Computed values

Crystal	Space group	System	Theory	Remark	Result
adsorbed CHC on the (110) surface of tungsten	-	lateral cell area: 1.14 nm²	RPBE//rev-vdW-DF2	a forced packing, past saturation	mean formation energy per adsorbate (7.9 per nm², against CH4(g) and H2(g)) 2.46 eV
a-HfO2 on a-Al2O3	-	Hf atom (bonded to 6 O at 1.99 to 2.71 Å; 2.2 Å from the defect's centre; 0.7 Å into the amorphous HfO2 from the interface) at an O vacancy (charge +2; 0.3 Å into the amorphous Al2O3 from the interface) in a stack	HSE06 ΔSCF	atoms' shifts narrowly missed their lab check; one small model of the interface; includes a wider rearrangement of the stack; atoms move off their sites; the defect has rebonded away from its first site; the frozen core made Hf's shifts 21% too large in test molecules; not converged with the cell's size	core-level Hf 4f binding-energy shift (relative to the mean line inside the amorphous HfO2 without the defect) 0.87 eV
RhSi	#62	off-center substitutional H at the Rh site	RPBE + defect scattering theory	not checked against measurements; only the initial slope, as a whole at.% may add far less	residual resistivity in the dilute limit (averaged over directions) 157 μΩ cm per at.%
amorphous InGaZnO4 (a-InGaZnO4)	-	O atom (bonded to 2 In, 1 Ga and 1 Zn; 3.87 Å from the defect) at an O vacancy holding one H (charge -1; as H on metal; the missing O was bonded to 2 Ga and 2 Zn; nearest metals Zn at 2.0 Å, Ga at 2.0 Å, Zn at 2.0 Å, Ga at 2.4 Å and Zn at 3.3 Å)	r2SCAN meta-GGA	such values missed their lab check; a learned potential made the glass; metals trap two of the electrons, and in HSE06 such forms are almost never as stable as charge +1	quadrupole coupling C_Q of ¹⁷O -3.10 MHz; field-gradient asymmetry η 0.18